First-principles data

Within r²SCAN, Fe-substituted Pbca ZrO2 (antipolar orthorhombic), Fe/(all cations) = 12.5%, compensating O vacancy site fraction = 3.12% (fully relaxed Zr28Fe4O62 supercell, one special quasi-random structure) (remark: not checked against measurements) is found to have a total energy difference with respect to the polar Pca2_1 polymorph of 13.0 meV per formula unit.